Simulation summary

optB88-vdW//rev-vdW-DF2 run on reaction O2* → 2 O* on Ni-terminated δ-Ni2Si(100) (axes b < a < c) (remark: the same calculation in rev-vdW-DF2 missed its lab check; it probably has a faster way to split) finished: energy barrier for the surface reaction from the adsorbed initial state = 0.09 eV, transition-state energy relative to the gas-phase reactant = -1.76 eV